Calculated properties

compound & space group & experimental value & functional & result \\
\hline
Th2SnTe & Fm-3m & - & r2SCAN+rVV10 & density 10.21 g/cm3; energy relative to competing phases 123 meV/atom; E$_{coh}$ per atom 5.54 eV atom⁻¹; electronic density of states at the Fermi level N(E$_F$) 0.59 per eV per atom \\
orthorhombic ReDySi$_2$ & Cmcm & - & DFT (r2SCAN) & density 9.44 g/cm3; energy relative to competing phases 114 meV/atom; electronic density of states at the Fermi level N(E$_F$) 0.44 per eV per atom \\
cubic CdNa$_7$ & Fm$\bar{3}$m & - & DFT (PBE) & density 1.69 g/cm3; energy relative to competing phases 17 meV/atom; E$_{coh}$ per atom 1.05 eV atom⁻¹; electronic density of states at the Fermi level N(E$_F$) 0.56 per eV per atom \\
hexagonal BeTiB$_4$ & P6/mmm & - & DFT (r2SCAN) & density 3.48 g/cm3; energy relative to competing phases 223 meV/atom; electronic density of states at the Fermi level N(E$_F$) 0.14 per eV per atom \\
Ba3Sc2O5Cl2 & I4/mmm & - & r2SCAN+rVV10 & density 5.03 g/cm3; energy relative to competing phases -21 meV/atom; E$_{coh}$ per atom 6.12 eV atom⁻¹ \\
BeAuScS3 & P-3m1 & - & DFT (r2SCAN) & density 4.94 g/cm3; energy relative to competing phases 38 meV/atom; E$_{coh}$ per atom 4.66 eV atom⁻¹ \\
HfBeZn & P63/mmc & - & DFT (r2SCAN) & density 9.47 g/cm3; energy relative to competing phases 54 meV/atom; E$_{coh}$ per atom 4.10 eV atom⁻¹; electronic density of states at the Fermi level N(E$_F$) 0.50 per eV per atom \\
L12 La3In & Pm-3m & - & DFT (r2SCAN) & density 6.73 g/cm3; E$_{coh}$ per atom 3.93 eV atom⁻¹; electronic density of states at the Fermi level N(E$_F$) 1.183 per eV per atom \\
Hg2GeTe4 & I-4 & - & DFT (r2SCAN) & density 6.95 g/cm3; E$_{coh}$ per atom 2.13 eV atom⁻¹ \\
monoclinic Cd$_5$B$_3$O$_9$Br & Cm & - & DFT (r2SCAN) & density 5.87 g/cm3; energy relative to competing phases 26 meV/atom; E$_{coh}$ per atom 4.65 eV atom⁻¹ \\
Cs2UCl6 & P-3m1 & density 4.04 g/cm³ (x-rays) & r2SCAN+rVV10 & density 4.16 g/cm3; energy relative to competing phases -88 meV/atom; E$_{coh}$ per atom 4.09 eV atom⁻¹ \\
MgZnSi & P4/nmm & - & DFT (r2SCAN) & density 3.77 g/cm3; energy relative to competing phases 102 meV/atom; electronic density of states at the Fermi level N(E$_F$) 0.24 per eV per atom \\
triclinic Sr$_2$C$_7$P & P$\bar{1}$ & - & DFT (r2SCAN) & density 3.10 g/cm3; E$_{coh}$ per atom 6.42 eV atom⁻¹; electronic density of states at the Fermi level N(E$_F$) 0.21 per eV per atom \\
monoclinic AlCsAs$_2$O$_7$ & P2$_1$/c & - & r2SCAN+rVV10 & density 4.43 g/cm3; energy relative to competing phases -8 meV/atom; E$_{coh}$ per atom 4.79 eV atom⁻¹ \\
cubic InNbFe$_2$ & Fm$\bar{3}$m & - & r2SCAN+rVV10 & density 8.80 g/cm3; energy relative to competing phases 83 meV/atom; E$_{coh}$ per atom 4.80 eV atom⁻¹; electronic density of states at the Fermi level N(E$_F$) 0.36 per eV per atom \\
orthorhombic Th$_2$NaN$_3$ & Immm & - & DFT (PBEsol) & density 8.76 g/cm3 \\